First-principles data

compound  symmetry  system  theory  conduction band minimum below the vacuum level [eV]
rhombohedral ordered In$_{0.25}$Al$_{0.75}$Sb (11-20) surface  R3m, No. 160  thickness t = 4.4 Å  N12  3.3